Computed values

Within r²SCAN with hybrid band edges, amorphous Al2Hf2O7 on 4H-SiC (remark: a learned potential made the glass; this method failed a lab check: barrier for electrons) is found to have a conduction-edge offset (Al₂Hf₂O₇ relative to 4H-SiC) of 1.235 eV.
tetragonal CdGeAs₂(101) on top of tetragonal CuInSe₂(101), fit 2 was studied in HSE (remark: this method missed its lab check), where its valence band lineup (CdGeAs₂ measured from CuInSe₂) equals 0.64 eV and its conduction band lineup (CdGeAs₂ measured from CuInSe₂) equals 0.36 eV.
YNi on ZnSe(001) was studied in r²SCAN with HSE06 band edges (remark: this method failed its lab check), where its n-type Schottky barrier equals 0.63 eV and its p-type Schottky barrier equals 1.66 eV.
cubic CoAl(110) on hexagonal WS₂(0001) was studied in r²SCAN+rVV10, where its shortest film–substrate distance equals 2.18 angstrom and its interfacial dipole shift equals 0.41 eV.